α-Al2O3 (0001) (hydroxylated, bridging OH: 15.3 nm⁻²), surface Al atom (bonded to 5 O, and to N of the adsorbate; 1.2 Å below the adsorbate-free surface's top heavy atom) beside the adsorbed product of the step OH* + aniline → NHPh* + H2O, coverage 0.73 per nm² | PBEsol ΔSCF on r2SCAN+rVV10 geometries (remark: its calibration, in a metal, may not carry over; the product may have lower forms) | BE(Al 2p3/2) relative to E_vac of the surface prior to adsorption (single-line experimental calibration): 77.47 eV
clean NiAl(110) slab, surface Al atom (bonded to 6 Ni and 2 Al, and to N of the adsorbate; 0.3 Å above the adsorbate-free surface's top heavy atom) beside intact adsorbed HNEt2, coverage 1.08 per nm² | RPBE ΔSCF on r2SCAN+rVV10 geometries (remark: its lab check passed, but had no case like this; its calibration, in a metal, may not carry over) | Al 2p3/2 binding energy (referenced to the Fermi level, calibrated to one measured line): 72.78 eV
F-covered AlN(0001) (3 F per 4 topmost Al), Al atom (in AlCl2; bonded to 2 Cl, and to 2 F of the surface) of reacted AlCl3 (split into AlCl2 (on Al and F) and Cl (on Al)), coverage 1.00 per nm² | PBEsol ΔSCF on r2SCAN+rVV10 geometries (remark: its lab check passed, but had no case like this; the slab has an unscreened polarization field; the slab's own field lowers the top's lines by roughly 0.55 eV against the substrate's; its calibration, in a metal, may not carry over; other products may be lower) | BE(Al 2p3/2) relative to E_vac of the surface prior to adsorption (single-line experimental calibration): 82.28 eV